r2SCAN+rVV10 predicts that a single Fe adatom on bare InP(110) (remark: functionals disagree on its spin) has a closest P separation at the diffusion saddle point (lowest-barrier hop) of 2.39 Å, a perpendicular height at the transition state for the most favourable hop, referenced to the clean surface's highest atom of -0.14 Å, a q_Bader(TS), lowest-barrier hop of 0.54 e and a magnitude of the adatom's Hirshfeld magnetic moment (spin only) at the easiest hop's transition state of 3.30 μB.